Simulation summary

* [WOF2(OH)(H2O)2] in water, octahedral, doublet: B3LYP-D4/C-PCM with 12 explicit outer waters average bond distance r(W–F) 1.967 angstrom, mean distance from tungsten to its oxo oxygen atoms 1.734 angstrom, ⟨r(W–O_OH)⟩ 1.960 angstrom, mean W–O(aqua) distance 2.194 angstrom, number of H-bonds donated by the solute to the outer waters 5, number of solute–outer water hydrogen bonds with the solute as acceptor 4
* [WOF6]²⁻(aq), pentagonal bipyramidal, singlet: B3LYP-D4/C-PCM with 12 explicit outer waters average bond distance r(W–F) 1.988 angstrom, mean distance from tungsten to its oxo oxygen atoms 1.711 angstrom, number of H-bonds donated by the solute to the outer waters 0.00, number of solute–outer water hydrogen bonds with the solute as acceptor 8